Computed values

RuAl2 (space group I4/mmm), under uniaxial strain of -2% in the [110] direction by AM05 → energy relative to the unstrained cell 5.486 meV/atom, uniaxial stress, positive in tension -6.466 GPa
SrCu2GeSb2 (space group P-3m1), -2% biaxial strain in the (0001) plane by r²SCAN+SOC → volume 22.6 Å³ per atom
AtBr2Cl (space group Cmc21) by HSE06+D3 (remark: doubtful: it relaxed to a cell whose proportions differ from the given one's by over 8%) → volume 37.2 Å³ per atom
AlO (space group Imm2) by HSE06 → computed band gap 3.15 eV
Fe2Ni7 (space group P-62m), +2.4% (10-10) biaxial strain by r2SCAN → net magnetic moment 1.17 μB per atom
ZrGeO4 (space group P4/nbm), +1% (001) biaxial strain by evGW0@r²SCAN → computed band gap 5.61 eV
YbPt5 (space group P6/mmm) by r2SCAN → formation energy -0.70 eV per atom
Mg7MnO8 (space group P4/mmm), -0.5% uniaxial strain along [110] by HSE06+BSE → binding energy of the lowest direct exciton 0.853 eV, reflectance at 589 nm 7.744 %, refractive index at 589 nm 1.771
MgCu4P2 (space group R-3m), under uniaxial strain of +1% in the [11-20] direction by SevenNet-0 (machine-learned potential) → volume 13.8 Å³ per atom
Ba2AsTaO6 (space group Fm-3m) by HSE06 → computed smallest direct gap 3.345 eV, median energy of the optical transitions 7.604 eV
TiS (space group P-6m2), +2.4% (11-20) biaxial strain by GFN1-xTB (tight binding) → computed band gap 0.00 eV
Pt3CuZn4 (space group Cmcm) by r2SCAN → mean distance to the nearest neighbour 2.640 Å, lattice constant a 5.601 Å, lattice constant b 14.18 Å, lattice constant c 5.600 Å, mean distance from the Pt site to its first shell of neighbours 2.734 Å
LiSr2AuO4 (space group P4/mmm), -2% (001) biaxial strain by mBJ → mean electron effective mass 1.31 electron masses
AsN2F5 (space group Immm) by HSE06+D3 (remark: doubtful: two programs disagree under rev-vdW-DF2) → computed band gap 6.59 eV
MgS (space group P3m1) by r2SCAN → formation energy -1.67 eV per atom [lab value: MgS (rock-salt, Fm-3m): formation enthalpy = -351 kJ/mol, or -1.82 eV/atom (298 K)]
Ta2Ag3 (space group I4/mmm) by MACE-MPA-0 (machine-learned potential) → volume 17.6 Å³ per atom
ScHfPb (space group P4/nmm) by HSE06 → computed band gap 0.00 eV
CO2 (space group Pbcn) by HSE06+D3 (remark: doubtful) → hole mass (harmonic mean over directions) 3.538 m_e
HfSiSe (space group P4/nmm), +2% (100) biaxial strain by r2SCAN (remark: doubtful) → energy relative to the unstrained cell 7.769 meV/atom
Hg2MgSTe2 (space group I-4m2), -1% (110) biaxial strain by PBEsol → volume 30.8 Å³ per atom
TiMo2TaSi4 (space group Pmm2), -1.2% biaxial strain in the (100) plane by r2SCAN → volume 14.7 Å³ per atom
LaLuCu2O4 (space group P-3m1) by r2SCAN → shear modulus (Hill average) 29.59 GPa, Young's modulus (Hill average) 82.02 GPa, elastic constant C11 169.5 GPa, elastic constant C12 71.09 GPa, elastic constant C13 92.82 GPa
NbAg2 (space group Immm) by r2SCAN → bulk modulus 146 GPa
VMoP2 (space group P3m1) by r2SCAN → density 6.254 g/cm³, mean distance to the nearest neighbour 2.405 Å, lattice constant a 3.182 Å, lattice constant c 25.29 Å
SnPb2Si13 (space group P-42m), on the lattice of SnGe2Si13 by PBEsol → elastic constant C44 50.36 GPa, Poisson's ratio (Hill average) 0.324, longitudinal speed of sound in a polycrystal 6.027 km/s, transverse speed of sound in a polycrystal 3.078 km/s, elastic Debye temperature 371.5 K
InGaAl4As4P2 (space group Cm) by r²SCAN+D3(BJ) → volume 22.6 Å³ per atom
K2UO4 (space group Cmmm) by MACE-MPA-0 (machine-learned potential) → bulk modulus 37 GPa
YCu4Al2 (space group I4/mmm) by PET-MAD-S 1.6 (machine-learned potential) → volume 14.8 Å³ per atom
TiTaCo6 (space group Fm-3m) by PBEsol → Poisson's ratio (Hill average) 0.274, longitudinal speed of sound in a polycrystal 6.397 km/s, transverse speed of sound in a polycrystal 3.568 km/s, elastic Debye temperature 527.8 K
CuAu-ordered CuInS2 (space group P-4m2), +0.8% biaxial strain in the (001) plane by PBEsol+D3 → computed band gap 0.00 eV [lab value: unstrained CuInS2 (chalcopyrite, I-42d): band gap = 1.5 eV]
HfZr2VTe8 (space group P2/m) by LDA (remark: doubtful: it includes the strain energy of another functional's geometry) → formation energy -0.70 eV per atom
PS2 (space group P42nm) by rev-vdW-DF2 → volume 28.3 Å³ per atom